With DFT (r2SCAN), we obtain for the Ni(Fe) defect (site 2 of 2) in Fe-Co-Pt compound Fe2CoPt3 (P4/mmm) (25% Ni) a DOS near E_F (about ±0.4 eV) of 0.765 states/eV per atom, a spin polarization near E_F of -60.06 %, a net spin magnetization integrated over the cell of 16.75 μ_B and a maximum atom-resolved spin moment of 3.288 μ_B.
Calculations on the V(C)^× defect (site 1 of 2) in Ti6TaSiC4 (P-6m2) (48-atom cell) with MS-PBEl yield a DOS near E_F (about ±0.4 eV) of 0.487 states/eV per atom.
Calculations on CrTeSe4 (P2/m) with DFT-LDA yield a DOS near E_F (about ±0.4 eV) of 0.363 states/eV per atom, a spin polarization near E_F of 55.21 % and a maximum atom-resolved spin moment of 2.370 μ_B.
Calculations on the Mn(Mo) defect (site 1 of 2) in Mo2GaC (molybdenum gallium carbide) (R3m) (25% Mn) with optB88-vdW yield a DOS near E_F (about ±0.4 eV) of 0.515 states/eV per atom, a spin polarization near E_F of -12.37 %, a net spin magnetization integrated over the cell of 1.791 μ_B and a maximum atom-resolved spin moment of 1.819 μ_B.
Calculations on Hf2Ta2TeSe (Imma) with r2SCAN+SOC yield a DOS near E_F (about ±0.4 eV) of 0.559 states/eV per atom.
With r2SCAN+SOC, we obtain for the Au(Zn) defect (11-fold site) in La-Pt-Zn compound LaPt4Zn6 (P-6m2) (1 in 18) a DOS near E_F (about ±0.4 eV) of 0.354 states/eV per atom.
Calculations on the Sc-Co-Au-Cu compound Sc8CoAu5Cu2 (I4/mmm) with N12 yield a DOS near E_F (about ±0.4 eV) of 0.866 states/eV per atom and a spin polarization near E_F of -0.25 %.
Calculations on the Mg-Y compound Mg5Y (R32) with revTPSS yield a DOS near E_F (about ±0.4 eV) of 0.626 states/eV per atom.
Calculations on a neutral B interstitial in Au5InGe (P4/mmm) (28-atom cell) with r2SCAN+SOC yield a DOS near E_F (about ±0.4 eV) of 0.310 states/eV per atom.
Calculations on the V(Hf)^× defect (site 1 of 3) in Hf5Ti2C7 (hafnium titanium carbide) (C2/m) (42-atom cell) with HSE12 yield a DOS near E_F (about ±0.4 eV) of 0.185 states/eV per atom.
With SCAN+rVV10, we obtain for TiNi7 (Fm-3m) a DOS near E_F (about ±0.4 eV) of 0.896 states/eV per atom, a spin polarization near E_F of -63.00 % and a maximum atom-resolved spin moment of 0.985 μ_B.
Calculations on Ca8PdAu5 (I-4) with MS-B86bl yield a DOS near E_F (about ±0.4 eV) of 0.504 states/eV per atom.
Calculations on the Zn(Pt) defect in Fe-Pt-Cu compound FePtCu2 (I-4m2) (1 in 8) with r2SCAN+rVV10 yield a DOS near E_F (about ±0.4 eV) of 0.560 states/eV per atom, a spin polarization near E_F of -53.75 %, a net spin magnetization integrated over the cell of 28.11 μ_B and a maximum atom-resolved spin moment of 3.333 μ_B.
With DFT (PBEsol), we obtain for the Si(In) defect in La-In-Ga compound La4InGa2 (R-3m) (1 in 4) a DOS near E_F (about ±0.4 eV) of 0.948 states/eV per atom.
With GFN1-xTB (tight binding), we obtain for the Al(Si) defect (next to 1 C) in Ge3SiC (Cm) (7.14% Al) a DOS near E_F (about ±0.4 eV) of 0.086 states/eV per atom.
Calculations on the V(Sn)^× defect (site 4 of 4) in Sn2Ge3 (tin germanide) (Cm) (30-atom cell) with DFT-LDA yield a DOS near E_F (about ±0.4 eV) of 0.250 states/eV per atom.
Calculations on the Ir(i)^× defect in Y-Ir-Zn compound Y8IrZn2 (P-1) (33-atom cell) with r2SCAN+D3(BJ)-ATM yield a DOS near E_F (about ±0.4 eV) of 0.792 states/eV per atom.
With SCAN, we obtain for C substituting for N (site 1 of 2) in Zr2Ti3RuN6 (C2/m) (16.7% C) a DOS near E_F (about ±0.4 eV) of 0.512 states/eV per atom.
Calculations on the Kr(i)^× defect in Ti2Ta2GeSi (P4mm) (24-atom cell) with DFT (r2SCAN) yield a DOS near E_F (about ±0.4 eV) of 0.534 states/eV per atom.
Calculations on a neutral Sr vacancy in SrRh2Ga2 (I4/mmm) (25-atom cell) with hybrid DFT (HSE06) yield a DOS near E_F (about ±0.4 eV) of 0.201 states/eV per atom.
With DFT (r2SCAN), we obtain for the Li(Au) defect in Y-Ru-Au compound Y3Ru2Au (P4/mmm) (1 in 4) a DOS near E_F (about ±0.4 eV) of 0.497 states/eV per atom.
With HSEsol, we obtain for a neutral Ir vacancy (next to 11 Ir and 1 Nb) in NbIr8 (I4/mmm) (27-atom cell) a DOS near E_F (about ±0.4 eV) of 0.704 states/eV per atom.
Calculations on Mn substituting for Fe (next to 3 Co, 6 Fe and 3 Ni) in Fe2Co5Ni3 (P3m1) (16.7% Mn) with DFT (PBEsol) (remark: doubtful) yield a DOS near E_F (about ±0.4 eV) of 1.290 states/eV per atom, a spin polarization near E_F of -30.36 %, a net spin magnetization integrated over the cell of 35.17 μ_B and a maximum atom-resolved spin moment of 2.123 μ_B.
With BEEF-vdW, we obtain for the V-Mn-Ni-Ga compound VMnNiGa (F-43m) a DOS near E_F (about ±0.4 eV) of 0.986 states/eV per atom.
With r2SCAN+rVV10, we obtain for the Ni(Nb) defect in niobium monosulfide (P3m1) (1 in 18) a DOS near E_F (about ±0.4 eV) of 0.521 states/eV per atom.
With hybrid DFT (HSE06), we obtain for the V(La)^× defect in CaLa2Si2 (calcium lanthanum silicide) (P4/mbm) (30-atom cell) a DOS near E_F (about ±0.4 eV) of 0.443 states/eV per atom.
With r2SCAN+SOC, we obtain for the N(i)^× defect in Ta3Ti2VC6 (tantalum titanium vanadium carbide) (P-1) (24-atom cell) a DOS near E_F (about ±0.4 eV) of 0.331 states/eV per atom.
Calculations on WTi2Si2C5 (R3m) with vdW-DF-cx yield a DOS near E_F (about ±0.4 eV) of 0.284 states/eV per atom.
With TPSS, we obtain for the Sc(i)^× defect in ScFeSi (scandium iron silicide) (P4/nmm) (24-atom cell) a DOS near E_F (about ±0.4 eV) of 0.723 states/eV per atom.
With DFT (PBEsol), we obtain for palladium monotelluride (R3m) a DOS near E_F (about ±0.4 eV) of 0.458 states/eV per atom.
With DFT (PBEsol), we obtain for the Cr(Pt)^× defect (next to 4 Cr and 8 Pt) in Cr-Pt-Au compound CrPt6Au (P4/mmm) (32-atom cell) (remark: doubtful) a DOS near E_F (about ±0.4 eV) of 0.991 states/eV per atom, a spin polarization near E_F of 25.11 %, a net spin magnetization integrated over the cell of 5.673 μ_B and a maximum atom-resolved spin moment of 2.165 μ_B.
With r2SCAN+SOC, we obtain for the Mo(Hf) defect in HfTiGe (hafnium titanium germanide) (P31m) (1 in 9) a DOS near E_F (about ±0.4 eV) of 0.484 states/eV per atom.